At the r²SCAN level, Sr$_4$Pd$_5$PtP$_6$ in Immm shows a magnetic moment per atom of 0.00 μ_B/atom.
At the r²SCAN level, MoRu$_3$(10-13) in P6$_3$/mmc shows a work function of 4.42 eV.
At the r²SCAN+rVV10 level, stannite Cu$_2$CdSiTe$_4$ shows a highest Γ-point phonon frequency without LO–TO splitting of 355 cm^-1, a ν (strongest IR line) of 322 cm^-1, a strongest IR peak intensity normalized to the sum of all IR intensities of 39 %, an IR intensity of the strongest mode of 365 km/mol per formula unit and a volume-normalized sum of all IR mode intensities of 4.22 km/mol per Å³.
At the r²SCAN+rVV10 level, thallium(I) tungstate in C2 shows a volume of 18.9 Å^3/atom.
According to Boltzmann equation in r²SCAN+rVV10, Rb$_2$Te$_2$ in P-62m has a mean fractional phonon linewidth at room temperature from r²SCAN Boltzmann transport calculations of 10.28 %.
According to r²SCAN, the (110) face of YAG (yttrium aluminum garnet) in Ia-3d has a surface energy of 2.24 J m⁻².
According to r²SCAN, MgZrAl$_2$ in P4/mmm has a crystallographic density D$_x$ of 3.84 g/cm3, a decomposition energy ΔE$_d$ (compound minus competing phases) of 52 meV/atom and an electronic DOS g(E$_F$) of 0.27 per eV per atom.
According to r²SCANh, Ag2HgGeSe4 in I-42m has a magnetic moment per atom of 0.00 μ_B/atom.
According to r²SCAN, tin(II) orthophosphate in P2$_1$/c has a compression modulus of 16 GPa.
According to r²SCAN+U+V, marokite (CaMn$_2$O$_4$) (element: Mn) has an average linear-response Hubbard U (r2SCAN) of 6.45 eV and an average intersite interaction V with the ligands from r2SCAN linear-response theory of 0.99 eV.
At the perturbation theory (r²SCAN) level, Al2TeSe4 in I4/m shows an ε$_{inf}$ specified in the AMSET settings of 7.6.
According to isotropic Eliashberg theory in r²SCAN, Sc$_6$CN$_2$ in C2/m has a T$_c$ (iso. Eliashberg, r2SCAN) of 0.0 K.
According to r²SCAN, Hf$_5$Al$_3$C(10-10) in P6$_3$/mcm has a surface energy of 1.86 J m⁻².
According to r²SCAN, ScMg$_2$Sn in P4/mmm has a formation energy per atom of -0.40 eV atom⁻¹.
At the Boltzmann transport with scattering in proportion to the density of states (r²SCAN's bands fitted to HSE06's, with spin-orbit coupling) level, Al$_2$SiTe in I-42d (temperature: 900, bands: hse06, doping: 19) shows an n-type Seebeck coefficient S (10¹⁹ cm⁻³, 900 K, DOS-proportional scattering) of -372 μV K⁻¹ and a S (p = 10¹⁹ cm⁻³, T = 900 K, 1/τ ∝ DOS) of 345 μV K⁻¹.
According to r²SCAN, La4O4Se3 in Amm2 has a magnetic moment per atom of 0.00 μ_B/atom.
According to r²SCAN+rVV10, AgZn$_2$GaTe$_4$ in I-42m has a κ$_L$ along the highest-κ direction at room temperature (r2SCAN, BTE) of 4.52 W m-1 K-1.
According to Boltzmann equation in PET-MAD, on a structure that the potential relaxed and DFT didn't, Pb$_2$PtO$_6$ in Pnnm (temperature: 300) has an average fractional linewidth Γ/ω at room temperature from the phonon BTE with an ML potential of 2.27 %, an off-diagonal share of the lattice thermal conductivity at room temperature in an MLIP-based BTE calculation of 7.41 %, a relative weight of the four-phonon channel in the scattering of phonons that carry heat, from MLIP-based Boltzmann transport at room temperature of 10.5 % and a phonon mean free path at 50% cumulative lattice thermal conductivity at room temperature (BTE, machine-learning potential) of 15.8 nm.
According to r²SCAN, Cs$_3$GeTe$_3$(20-1) in C2/c (remark: perhaps lowered by a distortion) has a surface energy of 0.22 J m⁻².
According to r²SCAN+DMFT at 600 K with a fixed double counting, Sc$_3$Fe$_7$B$_2$ in R-3m has a T$_{vis}$ of a 10 nm metal film from DMFT of 23 %, an energy gap of the paramagnetic phase in the DMFT optical-response calculation of 0.0 eV, an optical spectral weight ratio SW_DMFT/SW_band (0.5 eV cutoff) of 85 %, a DMFT absorption coefficient at 5000 nm of 31.4 per μm, a reflectance at a wavelength of 5000 nm from dynamical mean-field theory of 86 % and a solar absorptance α$_s$ of a planar surface (DMFT) of 37.4 %.
At the r²SCAN+rVV10 level, the (103) surface of Ti2Cu3 in P4/nmm shows a surface energy of 2.58 J m⁻².
According to Boltzmann equation in PET-MAD, on a structure that the potential relaxed and DFT didn't, indium(III) phosphide in F-43m (temperature: 300) has a directionally averaged lattice contribution to the thermal conductivity at room temperature (MLFF + BTE) of 67.03 W m-1 K-1, a BTE-calculated κ$_{latt}$ in the direction of easiest heat flow at room temperature (ML interatomic potential) of 67.03 W m-1 K-1, a lowest principal lattice thermal conductivity (LTC) at room temperature from a phonon BTE calculation with a machine learning potential (MLP) of 67.03 W m-1 K-1, a lattice thermal conductivity anisotropy ratio κ$_{max}$/κ$_{min}$ at room temperature (BTE, machine-learned potential) of 1.00, a direction-averaged LTC in the isotopically pure limit at room temperature (MLP-based phonon BTE) of 67.58 W m-1 K-1 and an average fractional linewidth Γ/ω at room temperature from the phonon BTE with an ML potential of 0.28 %. In experiments on InP (F-43m), the thermal conductivity is 70 W/(m K) (cubic).
At the r²SCAN+rVV10 level, CdInAlS4 in I-4 shows a κ$_L$ along the highest-κ direction at room temperature (r2SCAN, BTE) of 6.69 W m-1 K-1.
At the r²SCAN level, SmPdZn in P-62m shows a shear elastic modulus of 28 GPa and an E-modulus of 77 GPa.